DFT results

a free-standing (0001) film of 4 cation layers cut from wurtzite (P63mc) GaN, 2×2 cell, with 3 × (OH⁻ added on the positive face and H⁺ added on the negative face) per 35 Å² cell / r2SCAN+rVV10 (remark: not checked against measurements) / surface stress along the cell's 6.37 Å edge (positive if tensile) 1.88 N/m / surface stress perpendicular to the cell's 6.37 Å edge (positive if tensile) 1.32 N/m / magnitude of the shear surface stress along the cell's 6.37 Å edge 0.01 N/m